At the DFT-PBEsol level, Hg4SeS3 in Cm shows a formation energy per atom of -0.19 eV atom⁻¹.

At the DFT-r2SCAN level, a ZrNiAl-type ScRuSi(10-10) slab (5.9 Å film) shows a specific surface energy of 2.34 J m-2.

According to DFT-HSE06, CuAgIn12Bi2 in I4/mmm has a density of electronic states g(E) within roughly 0.4 eV on either side of the Fermi level of 0.376 states/eV per atom.

According to DFT (LDA), a 2D slab of Mo5S3Se7 in Cm (1 layer) (remark: doubtful) has an E_vac − E_VBM of 5.66 eV.

At the DFT-PBEsol level, CdZn6Se3Te4 in Cm shows a calculated highest occupied to lowest unoccupied eigenvalue gap of 0.093 eV.

According to GAM, a Fe2C(010) slab in Pbcm (4.9 Å film) (remark: doubtful: it includes the strain energy of another functional's geometry) has a specific surface energy of 2.67 J m-2.

According to DFT-PBEsol, HfZrO in P3m1 has a density of electronic states g(E) within roughly 0.2 eV on either side of the Fermi level of 0.289 states/eV per atom, a mean magnitude of the group velocity on the Fermi surface of 5.316 10⁵ m/s, an arithmetic mean of the Voigt and Reuss shear moduli of 100.0 GPa, a Young's modulus E in the Hill approximation of 254.1 GPa, an elastic tensor component C11 of 323.7 GPa and an elastic tensor component C12 of 99.94 GPa.

According to DFT-PBEsol, TiNi7 in Fm-3m has a density of electronic states g(E) within roughly 0.4 eV on either side of the Fermi level of 1.339 states/eV per atom, a near-EF spin polarization of -22.60 % and a largest atomic spin magnetic moment of 0.423 μB.

According to HSE03, MoSi2-type Au2Al has a density of electronic states g(E) within roughly 0.4 eV on either side of the Fermi level of 0.204 states/eV per atom.

According to DFT-PBEsol, a Ni2CuIn2(10-10) slab in P-3m1 (7.1 Å film) (remark: doubtful) has a density of electronic states g(E) within roughly 0.2 eV on either side of the Fermi level of 0.592 states/eV per atom.

At the DFT-HSE06 level, a neutral Se vacancy in ThSiSe in I4/mmm (30-atom cell, from the pure elements) (remark: doubtful: it includes the strain energy of another functional's geometry) shows a defect formation enthalpy ΔHf of 4.23 eV.

At the DFT-PBEsol level, an Au8ZnAl2(001) slab in P-1 (6.6 Å film) shows a specific surface energy of 1.01 J m-2.

At the DFT-r2SCAN level, O_i× in Sc2In2S in R-3m (35-atom cell, from the pure elements) shows a defect formation enthalpy ΔHf of -3.99 eV.

According to DFT-PBEsol, a CsRbPdSe2(010) slab in Imm2 (15.2 Å film) has an E_vac − E_VBM of 3.90 eV.

At the BEEF-vdW level, a Hf4RhCu(110) slab in P4/mmm (9.0 Å film) shows a vacuum work function of 4.09 eV.

At the HISS level, a RbKSb2S4(100) slab in C2 (11.4 Å film) shows an E_vac − E_VBM of 5.50 eV.

According to DFT-HSE06, an YCu4(001) slab in I4/mmm (4.4 Å film) (remark: doubtful) has a density of electronic states g(E) within roughly 0.2 eV on either side of the Fermi level of 0.431 states/eV per atom.

According to PET-OMat-S (machine-learned potential), the (001) surface of NbNiGe in I4/mmm (12.9 Å film) has a specific surface energy of 1.78 J m-2.

At the DFT (LDA) level, Ag6ZnGa in P4/mmm shows a density of electronic states g(E) within roughly 0.4 eV on either side of the Fermi level of 0.294 states/eV per atom.

At the DFT-r2SCAN level, NbW in Fd-3m shows a lattice parameter a of 6.447 Å, a ρ_calc of 13.72 g/cm3, an average distance from each atom to its closest neighbor of 2.792 Å and a smallest interatomic separation of 2.792 Å.

At the DFT-r2SCAN level, a SrLa4Te5(100) slab in I4/mmm (6.8 Å film) shows a vacuum work function of 2.64 eV.

According to DFT-PBEsol, a (010)-oriented slab of MnFe6Al5 (about 12 Å thick ({110} on the underlying cubic axes), with Sn for the outermost Al) has an average distance from each atom to its closest neighbor of 2.430 Å, a distance between the outermost atomic planes of 11.99 Å and a shortest interatomic distance between a substituted site and the remainder of the film of 2.594 Å.

At the rMS-RPBEl level, Mg4In4Sn in I4/mmm shows a density of electronic states g(E) within roughly 0.4 eV on either side of the Fermi level of 0.396 states/eV per atom.

According to MS-B86bl, CaLa in P4/nmm (remark: doubtful: it includes the strain energy of another functional's geometry) has a formation energy per atom of 0.03 eV atom⁻¹.